Simulation summary

Q: What does the Bethe-Salpeter equation (on r2SCAN's bands) give for Al(CO3)F (P-62c)?
A: The E_b^BSE (lowest singlet exciton) is 4.338 eV, the energy offset ΔE of the lowest optically bright exciton from the lowest singlet state is 1885 meV, the total oscillator strength of the first bright excitonic transition is 11.31 per nm³, the oscillator strength of the first bright exciton along its strongest polarization direction is 17.0 per nm³ and the ΔE_ST is 335.5 meV.